Simulation summary

PBEsol+U predicts that a two-dimensional structure of NiV2O6 (+1% biaxial strain in its plane) has a valence band maximum below the vacuum level of 6.73 eV.
DFT (PBE) gives a two-dimensional structure of SrO a valence band maximum below the vacuum level of 3.26 eV.
MS2 predicts that a two-dimensional structure of MnI2 has a valence band maximum below the vacuum level of 5.62 eV.
DFT (PBE) gives a two-dimensional structure of Sb3InSe2Te4 (remark: doubtful) a valence band maximum below the vacuum level of 4.95 eV.
PW91 gives a two-dimensional structure of WSe2 a valence band maximum below the vacuum level of 5.17 eV.
DFT (r2SCAN) predicts that a sheet of V2MoReSeS7 (remark: doubtful) has a valence band maximum below the vacuum level of 5.76 eV.
PBE0@PBE predicts that a two-dimensional structure of BiSb3S6 (+2% uniaxial strain in its plane, at right angles to a shortest lattice vector) (remark: doubtful) has a valence band maximum below the vacuum level of 6.25 eV.
LAK predicts that a two-dimensional structure of HfSSe has a valence band maximum below the vacuum level of 6.13 eV.
vdW-DF-cx gives a sheet of GeSb2S4 (-1% biaxial strain in its plane) (remark: doubtful) a valence band maximum below the vacuum level of 5.91 eV.
DFT (PBE) predicts that a two-dimensional structure of PbSnNF (-1.2% biaxial strain in its plane) (remark: doubtful) has a valence band maximum below the vacuum level of 5.11 eV.
rev-vdW-DF2 predicts that a two-dimensional structure of MoSe2 (on the lattice of NbSe2) has a valence band maximum below the vacuum level of 5.50 eV.
DFT (PBE) predicts that a two-dimensional structure of SnHgSeTe (remark: doubtful) has a valence band maximum below the vacuum level of 4.74 eV.
hybrid DFT (HSE06) predicts that a two-dimensional structure of V2Se3Te (on the lattice of Mo2Se3Te) (remark: doubtful: the run may have ended in a false, metastable or unconverged electronic or spin state) has a valence band maximum below the vacuum level of 5.25 eV.
DFT (LDA) gives a sheet of MoSeTe a valence band maximum below the vacuum level of 5.31 eV.
DFT (LDA) predicts that a two-dimensional structure of Ga2TeSe (+2% uniaxial strain in its plane, at right angles to a shortest lattice vector) (remark: doubtful) has a valence band maximum below the vacuum level of 5.75 eV.
DFT (LDA) predicts that a sheet of WMoS4 (+4% biaxial strain in its plane) has a valence band maximum below the vacuum level of 5.87 eV.